Crystal  Space group  Method  Absorption cross section per unit volume of a small sphere in water from 400 to 700 nm [μm²/μm³]  Absorption cross section per unit volume of a small sphere in water from 700 to 1350 nm [μm²/μm³]
SrAu9Bi2  R-3m  r²SCAN  15  5.2